| formula | symmetry | case | theory | remark | result | measured |
|---|---|---|---|---|---|---|
| Ga₂AlP₂As | I4̄m2 | - | DFT-PBEsol | - | c13 58.62 GPa; c33 122.5 GPa; c44 60.02 GPa; Poisson's ratio (Voigt–Reuss–Hill average) 0.255; calculated Vickers hardness (empirical relation) 7.118 GPa; aggregate compressional wave velocity V_P 5.994 km s⁻¹ | - |
| ScPt₂Zn | I4/mmm | uniaxial [100] strain of -0.75% | MACE-MPA-0 (machine-learned potential) | without LO-TO splitting | ω_max(Γ) 249 cm⁻¹ | - |
| Mg₂GeO₄ (magnesium orthogermanate) | I4̄2m | - | B1WC | - | computed E_g (direct) 5.413 eV | Mg2GeO4 (spinel, Fd-3m): optical gap 5.1 eV (film, spectroscopic ellipsometry) |
| Sn₃Te₂Se | P3̄m1 | - | DFT-PBEsol | - | V/N 29.4 Å3/atom | - |
| AgNiP | P4/nmm | - | OFR2 | - | E_f -0.14 eV/atom | - |
| GaAlS2 | P-6m2 | - | r2SCAN+D3(BJ) | - | E_f -0.95 eV/atom | - |
| La₃YO₈ | Cm | - | TM | - | electron effective mass m* 1.08 mₑ | - |
| Ca₂CdAl₇ | P4mm | - | DFT-HSE06 | - | computed electronic band gap 0.00 eV | - |
| WRuIr2 | Ama2 | - | DFT-HSE06 | doubtful | average DOS within approximately ±0.2 eV of the Fermi level 0.312 states/eV per atom | - |
| Ta3Mo3Al2C4 | P-3m1 | - | DFT-PBEsol | - | V/N 12.6 Å3/atom | - |
| CuSbTe | Pmn2₁ | - | PET-OMat-S (machine-learned potential) | - | incompressibility 63 GPa | - |
| TiTa₃Nb₂N₆ | R32 | - | DFT-HSE06 | - | V/N 10.3 Å3/atom | - |
| Si₂STeSe₂ | Cm | - | HSE06+D3 | - | computed electronic band gap 2.63 eV | - |
| Li₂TiN₂ | P3̄m1 | uniaxial [11̄00] strain of +2.4% | r2SCAN+D3(BJ)-ATM | without LO-TO splitting | ω_max(Γ) 693 cm⁻¹ | - |
| LaRhP | I4₁md | uniaxial [110] strain of -2.4% | DFT-PBEsol | without LO-TO splitting | ω_max(Γ) 339 cm⁻¹ | - |
| B1 zinc monoxide | - | +0.75% (110) biaxial strain | AM05 | - | computed electronic band gap 0.85 eV | unstrained ZnO (adamantine, P63mc): band gap 3.3 eV (300 K) |
| Mg2SeI2 | P-3m1 | - | DFT (LDA) | - | E_f -1.46 eV/atom | - |
| RbBaSbCl6 | P312 | - | DFT-HSE06 | - | density ρ 2.675 g/cm^3; average nearest-neighbor distance ⟨d_NN⟩ 2.792 Å; a 7.579 Å; cell parameter along the c axis 6.953 Å; mean distance d_avg of the 6 nearest atoms from the Ba site 3.061 Å | - |
| Sr₂AgHg | Amm2 | - | DFT-HSE06 | without LO-TO splitting | ω_max(Γ) 112 cm⁻¹ | - |
| Ti5Pd3 | P4/mmm | - | vdW-DF2 | - | V/N 17.1 Å3/atom | - |
| InB4NAs4 | R3m | - | DFT-HSE06 | - | computed electronic band gap 1.00 eV | - |
| 1T-tantalum(IV) selenide | P3̄m1 | uniaxial [11̄00] strain of +2%, laterally clamped | rVV10 | - | average DOS within approximately ±0.2 eV of the Fermi level 0.592 states/eV per atom; ⟨v_F⟩ 4.659 10⁵ m/s; energy difference ΔE with respect to the unstrained lattice 3.628 meV/atom; axial stress under uniaxial loading (tensile positive) 2.359 GPa | - |
| RbKNaP | P6₃mc | - | r2SCAN0 | - | computed E_g (direct) 1.732 eV | - |
| Sn₅SSe₃Te | I4mm | - | HISS | - | computed E_g (direct) 0.362 eV; harmonic average of the effective mass of holes over crystal directions 0.137 mₑ | - |